Q: What does HSE give for Rh incorporated on the Mg sublattice in MgO (magnesium oxide) (charge +2, spin 1/2, about D4h symmetry)?
A: The summed spin population Σρ(Mg) is 0.01 electrons, the summed spin population Σρ(O) is 0.27 electrons and the summed spin population Σρ(Rh) is 0.73 electrons.